crystal, space group, theory, reciprocal of the direction-averaged inverse hole effective mass [m0]
Hf2Pb3O7, I4/mmm, DFT (PBEsol), 0.520